First-principles data

Ag6O8SSi (space group I4_1/amd), Hf incorporated on the Ag sublattice (4-fold site), substitution level 1/12 by TM → calculated gap between the highest occupied and lowest unoccupied levels 0.000 eV
LiNbO3-type zinc metatitanate, Ca incorporated on the Ti sublattice, substitution level 1/8 by PBEsol → substitutional energy 5.44 eV
Bi3CuTi2 (space group P-4m2), neutral Bi antisite on the Ti site, relative to the pure elements, supercell of 24 atoms by MACE-MPA-0 (machine-learned potential) → energy of formation 1.17 eV
CdPSbSn (space group Cc) by PBEsol → heat of formation -0.03 eV/atom
W5Mo (space group P4/mmm), (110) surface, 6.7 Å film by PBEsol (remark: doubtful) → density of states within about 0.2 eV of the Fermi energy 0.982 states/eV per atom
As4In4MgSe4Zn3 (space group R3m) by PET-OMat-S (machine-learned potential) → heat of formation -0.49 eV/atom
(11-20)-oriented Co2Cu5 surface (space group R-3m), t_film = 3.7 Å by r²SCAN → surface energy σ 2.03 J m-2
Ge6Ni7Ti4 (space group Im-3m), Zn incorporated on the Ni sublattice (6-fold site), substitution level 1/14 by TPSS → density of states within about 0.4 eV of the Fermi energy 0.866 states/eV per atom
(010)-oriented Ca3Zn4 surface (space group Immm), t_film = 4.4 Å by r²SCAN+rVV10 → work function φ 3.07 eV
(100)-oriented AsIn2P surface (space group Pmn2_1), t_film = 8.5 Å by r²SCAN → IP 5.28 eV
(10-10)-oriented AuZn5 surface (space group P-62m), t_film = 12.4 Å by r²SCAN+SOC → density of states within about 0.2 eV of the Fermi energy 0.216 states/eV per atom
PtRu2Ta (space group P4/mmm), neutral C interstitial, 32-site supercell by r²SCAN+SOC → density of states within about 0.4 eV of the Fermi energy 0.528 states/eV per atom
(010)-oriented N6OP4 surface (space group Pnnm), t_film = 3.4 Å by HSE06 → conduction band minimum below the vacuum level 4.54 eV
ZrTi5Co4Si6 (space group Amm2) by HSE06 → calculated energy band gap 0.00 eV
CN3Zr6 (space group C2) by PET-OMat-S (machine-learned potential) → heat of formation -1.36 eV/atom
Ga6Ti (space group P6_3/mmc), neutral Ti antisite on the Ga site (site 1 of 2), 28-site supercell by PBEsol (remark: doubtful: the average over energy may be far from the value at the Fermi level itself, and can even change the other way) → density of states within about 0.4 eV of the Fermi energy 0.426 states/eV per atom